Calculated properties

* single Ta adatom on Ti(0001) with both in-plane lattice constants reduced by 3%: GGA-PBEsol (remark: the clean slab's structure differs between functionals) distance to the closest Ti atom at the energetically most favorable site 2.53 Å, adsorption height at the most stable site, measured from the clean surface's topmost atom 1.42 Å, adatom spin moment magnitude (Hirshfeld) at the preferred adsorption site 0.76 μB